Within optB88-vdW on rev-vdW-DF2 geometries, an ordered monolayer of the carboxylic acid C8H8O2 (R-COOH → RCOO* + ½ H2, R = benzyl) on clean silver (111) surface (surface density 3.47 molecules per nm², 1 in each cell) (remark: not checked against measurements; noisy by about 0.05 eV) is found to have a WF of the uncoated surface of 4.82 eV. polar o-ZrO$_{2}$ co-doped with cation-site Sc (3.12%) and anion-site H (1.56%) (no applied stress, one quasirandom Zr$_{31}$ScO$_{63}$H supercell, single-domain homogeneous reversal, Pbcm-mediated, O crossing from one side of the cation planes to the other) was studied in r²SCAN (remark: the same calculation in r2SCAN+rVV10 missed its lab check; real films switch at far lower fields), where its E$_{c}$ (intrinsic, max. path slope, forward) equals 14.2 MV/cm and its intrinsic coercive field from max. dE/dP along the path, backward switching equals 14.3 MV/cm.